formula, space group, system, functional, remark, average in-plane stress (tensile positive) [GPa]
Co3ZnSi5, "P3m1, no. 156", +1.2% biaxial strain in the (0001) plane, DFT (PBE), -, 2.650
SrCaTi2O6, Cmmm, -2% biaxial strain in the (001) plane, r2SCAN meta-GGA, -, -6.865
HfSiSe (hafnium silicon selenide), "P4/nmm, no. 129", "+2% biaxial strain in the (001) plane, other dimensions held", DFT (PBEsol), -, 5.680
ScCu2InO4, "C2/m, no. 12", -3% biaxial strain in the (001) plane, DFT-LDA, -, -7.148
In5Sn, R32, +1% biaxial strain in the (0001) plane, DFT (PBEsol), -, 0.412
Sr3Ti2HfO9, "P4/mmm, no. 123", "+2.25% biaxial strain in the (001) plane, other dimensions held", DFT (PBE), -, 8.022
In5Sb3As2, I-4m2, -0.75% biaxial strain in the (001) plane, vdW-DF2, -, -0.338
Zn4WO7, "F-43m, no. 216", "+2% biaxial strain in the (111) plane, other dimensions held", DFT-LDA, -, 7.117
brookite titania, "Pbca, no. 61", "+2.4% biaxial strain in the (001) plane, other dimensions held", DFT (PBEsol), -, 10.44
zinc blende ZnO, -, "+2% biaxial strain in the (111) plane, other dimensions held", DFT (PBE), -, 5.659
ordered KCl0.5Br0.5, "R-3m, no. 166", -2% biaxial strain in the (0001) plane, DFT (PBEsol), -, -0.504
Ni3Cu3Sn2, Pmm2, "+1% biaxial strain in the (001) plane, other dimensions held", DFT (PBE), doubtful, 3.027
YLuTa2O8, P2, +2.4% biaxial strain in the (010) plane, DFT (PBEsol), -, 7.468
W2Mo2S3Te5, Pm, -2.4% biaxial strain in the (001) plane, rev-vdW-DF2, -, -5.092
BaB2ZrO6, "R-3, no. 148", "-3% biaxial strain in the (0001) plane, other dimensions held", DFT (PBEsol), -, -10.88
Li2ZrMoO4, "P-6m2, no. 187", +1.5% biaxial strain in the (0001) plane, DFT (PBEsol), doubtful, 4.596
ordered Mg0.5Cd0.25Zn0.25O, "C2/m, no. 12", "+2% biaxial strain in the (100) plane, other dimensions held", DFT (PBEsol), -, 6.766
RhCu3, "Cmmm, no. 65", "+1.5% biaxial strain in the (001) plane, other dimensions held", DFT (PBE), doubtful, 5.707
LuH3O3, P63, "+3% biaxial strain in the (11-20) plane, other dimensions held", DFT (PBEsol), -, 5.696
ordered YTa0.5Nb0.5O4, "P-4m2, no. 115", "-1.5% biaxial strain in the (100) plane, other dimensions held", DFT (PBEsol), -, -6.360
CuZr, Pm-3m, +3% biaxial strain in the (111) plane, DFT-LDA, doubtful, 5.787
beta-quartz silicon dioxide, -, "+3% biaxial strain in the (0001) plane, other dimensions held", DFT (PBE), -, 7.963
BaGa2As2, "P21/c, no. 14", "-4.5% biaxial strain in the (010) plane, other dimensions held", DFT (PBEsol), -, -6.139
LuRuB, "P-62m, no. 189", -2% biaxial strain in the (0001) plane, DFT (PBEsol), -, -5.717
cuprite (dicopper oxide), -, +3% biaxial strain in the (001) plane, DFT (PBE), doubtful, 1.472
rock-salt KCl, Fm-3m, "-3.6% biaxial strain in the (001) plane, other dimensions held", DFT (PBE), -, -2.035
ScGeSbTe4, "I-4m2, no. 119", -0.75% biaxial strain in the (001) plane, DFT (PBE), -, -1.034
Ge7Si5, "Cm, no. 8", -2.4% biaxial strain in the (001) plane, DFT (PBEsol), -, -4.213
ordered K0.5Na1.5Ga3, "I4mm, no. 107", -1.5% biaxial strain in the (001) plane, DFT-LDA, -, -1.706
zinc-blende ZnS, F-43m, "+2% biaxial strain in the (111) plane, other dimensions held", DFT (PBEsol), doubtful, 3.296
ordered Hg0.4Zn0.6Se0.2Te0.8, "Imm2, no. 44", "+3% biaxial strain in the (001) plane, other dimensions held", DFT (PBE), -, 2.381
ReMoO6, "Cmmm, no. 65", -1.5% biaxial strain in the (100) plane, DFT (PBE), -, -7.308